When Be(B) in Mg₈B₅N₁₀I (Imma, no. 74) (8h position, fractional coordinates 0, 0.11, 0.1) is calculated with DD-RSH-CAM (remark: further charges may be stable), the (0/1-) level relative to the valence band maximum is 1.92 eV and the (0/1-) level's depth below the conduction band minimum is 3.44 eV.

We ran HSE on Si(N) in Ba₂VN₃ (Cmce, no. 64) (8f site, fractional coordinates 0, 0.1, 0.37) and found that its (0/1-) level relative to the valence band maximum is 1.53 eV and its (0/1-) level's depth below the conduction band minimum is 0.87 eV.